{"formula": "Rb2NiF6", "sg": "No. 225", "xc": "r²SCAN", "magnetic moment per atom [Bohr magnetons per atom]": 0.0}
{"formula": "ordered Mg1.5Zn0.5Ag3", "sg": "No. 99", "xc": "r²SCAN", "plasma frequency anisotropy ω_p,mid/ω_p,max along the principal axes": 1, "total solar absorptance of a smooth, flat surface [%]": 16, "daylight transmittance at a film thickness of 200 nm [%]": 0.00, "−Re(ε)/Im(ε) at a wavelength of 555 nm": 0.90, "reflectance at 555 nm [%]": 66, "555 nm reflectivity contrast between light polarizations [points]": 8}
{"formula": "ordered Ga0.5Al0.5P", "sg": "No. 115", "xc": "ensemble Monte Carlo (on r2SCAN's valleys corrected by HSE06)", "electron v_d (100 kV/cm) [10⁷ cm/s]": 1.27}
{"formula": "Ga2O3", "sg": "No. 12", "case": "temperature: 300", "xc": "Boltzmann equation in PET-MAD, on a structure that the potential relaxed and DFT didn't", "mean LTC at 300 K (phonon Boltzmann equation, machine-learned force field) [W/m-K]": 16.87, "largest principal value of the lattice thermal conductivity tensor at 300 K (machine learning interatomic potential, phonon BTE) [W/m-K]": 21.13, "smallest principal value of the MLIP-based BTE lattice thermal conductivity tensor at 300 K [W/m-K]": 12.28, "κ_L anisotropy (max/min) at 300 K from the phonon BTE with an ML potential": 1.72, "average isotopically pure lattice thermal conductivity at 300 K (BTE, machine-learning potential) [W/m-K]": 17.04, "MLIP-predicted mean relative line width of the phonon modes at 300 K from the Peierls-Boltzmann equation [%]": 1.39, "experiment": "Ga2O3 (β, C2/m): thermal conductivity 21 W/(m K)"}
{"formula": "Li4Pd3", "sg": "I4/mmm", "xc": "LDA", "magnetic moment per atom [Bohr magnetons per atom]": 0.0}
{"formula": "ScAl(BO3)2", "sg": "R-3", "xc": "DD-RSH-CAM", "calculated band gap [eV]": 8.7}
{"formula": "Mn3Co", "sg": "No. 63", "case": "(221)-oriented surface", "xc": "r²SCAN", "work function [eV]": 4.6}
{"formula": "ordered Mg0.25Hg0.25Zn0.5O", "sg": "No. 121", "xc": "r²SCAN", "density ρ [g/cc]": 6.67, "energy relative to competing phases [meV per atom]": 96, "crystal binding energy relative to isolated atoms [eV/atom]": 3.61}